DD-RSH-CAM predicts that a sodium substitutional on indium in monoclinic Al7 In1 N8 in Cm (an ordered alloy) (remark: this charge state isn't settled) has a minimum Na–N interatomic distance in charge state -2 of 2.14 angstrom and a distance of the Na atom from the lattice site, charge -2 of 0.01 angstrom.
HSE06 gives Na on Al's site in GaAl7N8 in Cm (an ordered alloy, on the 2a site with 4 N neighbours at a mean 1.90 Å) (remark: this charge state isn't settled) a minimum Na–N interatomic distance in charge state +1 of 2.19 angstrom, a distance of the Na atom from the lattice site, charge +1 of 0.09 angstrom, a minimum Na–N interatomic distance in charge state -1 of 2.17 angstrom, a distance of the Na atom from the lattice site, charge -1 of 0.04 angstrom, a minimum Na–N interatomic distance in charge state -2 of 2.17 angstrom and a distance of the Na atom from the lattice site, charge -2 of 0.01 angstrom.
DD-RSH-CAM gives Na on B's site in h-BN in P63/mmc a minimum Na–N interatomic distance in charge state +1 of 2.22 angstrom, a distance of the Na atom from the lattice site, charge +1 of 1.37 angstrom, a minimum Na–N interatomic distance in charge state 0 of 2.20 angstrom, a distance of the Na atom from the lattice site, charge 0 of 1.31 angstrom, a minimum Na–N interatomic distance in charge state -1 of 2.18 angstrom and a distance of the Na atom from the lattice site, charge -1 of 1.19 angstrom.
HSE06 gives Na on C's site in Si2CN4 in Aea2 (remark: this charge state isn't settled) a minimum Na–N interatomic distance in charge state 0 of 2.25 angstrom, a distance of the Na atom from the lattice site, charge 0 of 2.50 angstrom, a minimum Na–N interatomic distance in charge state -1 of 2.27 angstrom, a distance of the Na atom from the lattice site, charge -1 of 2.15 angstrom, a minimum Na–N interatomic distance in charge state -3 of 2.29 angstrom and a distance of the Na atom from the lattice site, charge -3 of 2.21 angstrom.
r²SCAN gives Na on Si's site in α-Si3N4 in P31c (on the 6c site with 4 N neighbours at a mean 1.74 Å) (remark: this charge state isn't settled) a minimum Na–N interatomic distance in charge state +3 of 2.33 angstrom, a distance of the Na atom from the lattice site, charge +3 of 2.78 angstrom, a minimum Na–N interatomic distance in charge state 0 of 2.26 angstrom, a distance of the Na atom from the lattice site, charge 0 of 2.09 angstrom, a minimum Na–N interatomic distance in charge state -1 of 2.26 angstrom and a distance of the Na atom from the lattice site, charge -1 of 1.96 angstrom.